SevenNet-l3i5+D3(BJ) (machine-learned potential) gives cubic boron phosphide (+2% uniaxial strain along [111]) a strain energy of 2.640 meV per atom and an axial stress under uniaxial loading (tensile positive) of 3.738 GPa.
PET-OMAD-S+D3(BJ) (machine-learned potential) predicts that rhombohedral AlInO3 (R3m) (-1.5% biaxial strain in the (0001) plane) has a strain energy of 5.644 meV per atom and an average in-plane normal stress (+ tensile, − compressive) of -5.772 GPa.
PBE predicts that rhombohedral ordered Sc0.5Ga0.5N (R-3m) (-1% biaxial strain in the (0001) plane) has a strain energy of 3.460 meV per atom and an average in-plane normal stress (+ tensile, − compressive) of -5.037 GPa.
PET-OMAD-S (machine-learned potential) gives aluminum nitride (+3% uniaxial strain along [11-20]) a strain energy of 8.507 meV per atom and an axial stress under uniaxial loading (tensile positive) of 8.499 GPa.